Simulation summary

At the DFT (PBE) level, NiAl (nickel monoaluminide) (P-6m2) shows a near-Fermi-level density of states (DOS, window half-width ≈ 0.2 eV) of 0.387 states/eV per atom and a mean Fermi velocity ⟨vF⟩ of 6.199 10⁵ m/s.
According to LDA (VWN), bcc gold has a near-Fermi-level density of states (DOS, window half-width ≈ 0.2 eV) of 0.295 states/eV per atom and a mean Fermi velocity ⟨vF⟩ of 13.65 10⁵ m/s.